Computed values

Mn2RuGe(100) surface in Ama2, 4.1 Å film by RPBE => net magnetization 1.45 μ_B/atom